First-principles data

compound, symmetry, system, functional, remark, energy of formation [eV per atom]
InGaSeTe, P3m1, "two-dimensional structure, 1L", PBE+D3(BJ), -, -0.26
VCoSi, F-43m, -, LDA, -, -0.59
ZrSc5GaTe2, Amm2, -, PET-OMat-S (machine-learned potential), -, -0.70
high-temperature LaIr2Si2, -, -, PBEsol, -, -1.05
RbCdHg3As3, Pmm2, -, LAK, doubtful: it includes the strain energy of another functional's geometry, 0.06
TaNbWVO8, Pm, -, LDA, -, -2.70
CsZnBr3, P63/mmc, -, PBE, -, -1.34
ZrTaWMoAl12, Pmm2, -, AM05, doubtful: it includes the strain energy of another functional's geometry, -0.30
Ca4Bi2O, I4/mmm, -, LDA, doubtful: it includes the strain energy of another functional's geometry, -1.77
SbGaSe2Te, R3m, "two-dimensional structure, 1L", PBE+D4, -, -0.21
GaAlSbP, Cm, -, PBEsol, -, -0.24
YIn2GaN4, Cm, -, SevenNet-l3i5 (machine-learned potential), -, -0.40